Simulation summary

HSE06 ΔSCF on r2SCAN+rVV10 geometries run on Si(111), with one H on each top Si atom, surface Si atom (bonded to H and 2 Si, and to O of the adsorbate; 0.3 Å above the adsorbate-free surface's top heavy atom) beside reacted MoO2Cl2 (split into Cl2MoO (on H and Si) and O (on Si)), coverage 0.87 per nm² (remark: its lab check passed, but had no case like this; other products may be lower) finished: Si 2p3/2 binding energy (referenced to the vacuum level of the adsorbate-free surface, calibrated to one measured line) = 105.00 eV, EB(Si 2p3/2) − EB(substrate Si 2p3/2) = 0.94 eV